Rh incorporated on the Nb sublattice in Nb3Se4 (space group P63/m) (16.7% Rh) was studied in r²SCAN+rVV10, where its density of states within about 0.4 eV of the Fermi energy equals 0.455 states/eV per atom.
Au3Cu5Sn8 (space group P3m1) was studied in r²SCAN+D3(BJ)-ATM, where its density of states within about 0.4 eV of the Fermi energy equals 0.326 states/eV per atom.
Ti substituting for Zr (11-fold site) in Hf2Zr7 (space group P-62m) (1 in 21) was studied in PBEsol, where its density of states within about 0.4 eV of the Fermi energy equals 1.155 states/eV per atom.
In4STe (space group C2/m) was studied in PBEsol, where its density of states within about 0.4 eV of the Fermi energy equals 0.336 states/eV per atom.
Co2Ni3PtSi6 (space group Pm) was studied in PBEsol, where its density of states within about 0.4 eV of the Fermi energy equals 0.279 states/eV per atom and its ΔH_mix relative to CoNi2Si3 (P21/m) and CoPt2Si3 (P21/m) equals 11.61 meV/atom.
Within optB88-vdW, Nb incorporated on the Ti sublattice in C15 Co2Ti (space group Fd-3m) (1 in 8) is found to have a density of states within about 0.4 eV of the Fermi energy of 1.436 states/eV per atom.
A neutral Sc-on-La antisite in LaNi4Sc (space group F-43m) (24-atom cell) was studied in HSE06, where its density of states within about 0.4 eV of the Fermi energy equals 0.424 states/eV per atom.
Within optB86b-vdW, Au incorporated on the Al sublattice (site 1 of 3) in orthorhombic Al6Mn (1 in 24) is found to have a density of states within about 0.4 eV of the Fermi energy of 0.422 states/eV per atom.
Within r²SCAN, Ag5Pt (space group P-6m2) (remark: doubtful) is found to have a density of states within about 0.4 eV of the Fermi energy of 0.330 states/eV per atom.
Au incorporated on the Ni sublattice in L12 GeNi3 (8.33% Au) was studied in r²SCAN+SOC, where its density of states within about 0.4 eV of the Fermi energy equals 0.524 states/eV per atom.
Sn incorporated on the Bi sublattice in BiCu2La5 (space group I4/mcm) (1 in 4) was studied in HSE06, where its density of states within about 0.4 eV of the Fermi energy equals 0.897 states/eV per atom.
Zr substituting for V in TaVGe (space group Pnma) (12.5% Zr) was studied in vdW-DF2, where its density of states within about 0.4 eV of the Fermi energy equals 0.456 states/eV per atom.
Sc2Mn3Fe (space group P63/mmc) was studied in HSEsol, where its density of states within about 0.4 eV of the Fermi energy equals 0.739 states/eV per atom, its spin polarization around the Fermi energy equals -65.28 % and its maximum local spin moment equals 2.671 μB.
ScSiTe5Y4 (space group C2/m) was studied in HSE06, where its density of states within about 0.4 eV of the Fermi energy equals 0.220 states/eV per atom.
Within r²SCAN, Hf incorporated on the Zr sublattice (8-fold site) in Ge3NZr5 (space group P63/mcm) (5% Hf) is found to have a density of states within about 0.4 eV of the Fermi energy of 0.426 states/eV per atom.
Within PBEsol, B substituting for C (site 2 of 3) in NbSi4C5 (space group I-4m2) (1 in 25) is found to have a density of states within about 0.4 eV of the Fermi energy of 0.250 states/eV per atom.
Within HSE06, BaCa2LaNi (space group P4/mmm) is found to have a density of states within about 0.4 eV of the Fermi energy of 0.709 states/eV per atom.
Within PBEsol, W incorporated on the In sublattice in AgInSe2 (space group R-3m) (1 in 7) is found to have a density of states within about 0.4 eV of the Fermi energy of 0.343 states/eV per atom.
Within PBEsol, a neutral Ti vacancy (next to 4 Cu and 4 Ru) in Ti3RuCu2 (space group P4/mmm) (24-atom cell) is found to have a density of states within about 0.4 eV of the Fermi energy of 0.971 states/eV per atom, a spin polarization around the Fermi energy of 1.79 % and a maximum local spin moment of 0.646 μB.
Within OFR2, Hf6ZrCN6 (space group R3m) is found to have a density of states within about 0.4 eV of the Fermi energy of 0.289 states/eV per atom.
Ag incorporated on the Pd sublattice in AlInNi2Pd2Ti2 (space group P-4m2) (1 in 8) was studied in r²SCAN+rVV10, where its density of states within about 0.4 eV of the Fermi energy equals 0.698 states/eV per atom.
P substituting for S (site 2 of 5) in Nb2W2S5Se3 (space group Pm) (1 in 10) was studied in GFN1-xTB (tight binding), where its density of states within about 0.4 eV of the Fermi energy equals 0.768 states/eV per atom.
Substitutional Zn in body-centered cubic Au (1 in 54) was studied in HISS (remark: doubtful), where its density of states within about 0.4 eV of the Fermi energy equals 0.259 states/eV per atom.
Within HSE06, a neutral Si vacancy in Pd5SiSn (space group P4/mmm) (28-atom cell) is found to have a density of states within about 0.4 eV of the Fermi energy of 0.252 states/eV per atom.
Within MS-B86bl, Pd25Si2Ta9 (space group Immm) (middle pair) is found to have a density of states within about 0.4 eV of the Fermi energy of 0.417 states/eV per atom.
Within optB88-vdW, NbPtS4 (space group P-3m1) is found to have a density of states within about 0.4 eV of the Fermi energy of 0.319 states/eV per atom.
Within r²SCAN, Ta5Ti5W2 (space group C2/m) is found to have a density of states within about 0.4 eV of the Fermi energy of 1.274 states/eV per atom.
Hg incorporated on the Zn sublattice in MnRuVZn (space group F-43m) (1 in 8) was studied in r²SCAN (remark: doubtful), where its density of states within about 0.4 eV of the Fermi energy equals 0.624 states/eV per atom, its spin polarization around the Fermi energy equals -34.72 %, its total spin magnetic moment of the cell equals 16.9 μB and its maximum local spin moment equals 3.417 μB.
Within rVV10, AlInTe3 (space group R3m) (remark: doubtful: the result may have an error that comes from the set-up or the analysis) is found to have a density of states within about 0.4 eV of the Fermi energy of 0.353 states/eV per atom.
A neutral Se vacancy (3-fold site) in BiMo6Se8 (space group R-3) (30-atom cell) was studied in HSE06, where its density of states within about 0.4 eV of the Fermi energy equals 0.255 states/eV per atom.
Sn incorporated on the Mn sublattice (3-fold site) in C6Mn23 (space group Fm-3m) (1 in 23) was studied in r²SCAN (remark: doubtful: the cells may be in different spin or electronic states, so their differences needn't come from the stated change), where its density of states within about 0.4 eV of the Fermi energy equals 0.614 states/eV per atom, its spin polarization around the Fermi energy equals -9.06 % and its total spin magnetic moment of the cell equals 2.852 μB.
Within r²SCAN, Sb incorporated on the Sn sublattice (site 3 of 6) in GeSi5Sn6 (space group Pm) (1 in 12) is found to have a density of states within about 0.4 eV of the Fermi energy of 0.212 states/eV per atom.